Calculations on C26H26Br2N2Te3 (space group No. 2) with HSE06+D3(BJ) (remark: doubtful) yield a hole mass (harmonic mean over directions) of 3.666 m_e.
Calculations on CO2 (carbon dioxide) (space group No. 136) (at 3 gigapascals) with HSE06+D3 (remark: doubtful: two programs disagree under rVV10) yield a hole mass (harmonic mean over directions) of 2.334 m_e.
Calculations on Na2AuCoO4 (space group No. 6) with DFT-PBEsol (remark: doubtful) yield a hole mass (harmonic mean over directions) of 4.242 m_e.
Calculations on C8H22N2O20 (space group No. 2) with rVV10 (remark: doubtful) yield a hole mass (harmonic mean over directions) of 8.608 m_e.
Calculations on α-boron oxide (-1.5% axial strain in the [0001] direction) with GLLB-SC (remark: doubtful) yield a hole mass (harmonic mean over directions) of 4.244 m_e.
Calculations on cesium sodium scandium chloride double perovskite (space group No. 225) ((001) in-plane biaxial strain of -1%) with mBEEF (remark: doubtful) yield a hole mass (harmonic mean over directions) of 1.938 m_e.
Calculations on Kr (krypton) (space group No. 225) with MS2 (remark: doubtful) yield a hole mass (harmonic mean over directions) of 3.038 m_e.
With M06-SX, we obtain for Ac2SeTeH2 (space group No. 164) (remark: doubtful) a hole mass (harmonic mean over directions) of 0.929 m_e.